| Crystal | Case | Method | Remark | Result |
|---|---|---|---|---|
| C diffusion along the (11-23)[1-100] symmetric tilt grain boundary in hcp Ru | - | r2SCAN | this method missed its lab check | migration barrier of the interstitial C (along [1-100]) 0.41 eV; migration barrier of the interstitial C (along [11-2-2]) 1.01 eV |
| C diffusion along the coincidence interface of Rh(111) with N-terminated wurtzite AlN(000-1) | periodic interface cell with 4:3 surface cells, 30° between the lattices, AlN strain -0.1% × -0.1% | PBEsol | the same calculation in r2SCAN missed its lab check; an idealized interface | migration barrier of the interstitial C (along [-101]) 1.40 eV; migration barrier of the interstitial C (along [1-21]) 1.40 eV |
| C diffusion along the Σ7 (321)[-111] symmetric tilt grain boundary in bcc Mo | - | r2SCAN | this method missed its lab check | migration barrier of the interstitial C (along [-111]) 0.55 eV; migration barrier of the interstitial C (along [1-45]) 2.73 eV |
| C diffusion along the Σ13 (320)[001] symmetric tilt grain boundary in fcc Cu | - | r2SCAN | this method missed its lab check | migration barrier of the interstitial C (along [001]) 0.75 eV; migration barrier of the interstitial C (along [2-30]) 1.23 eV |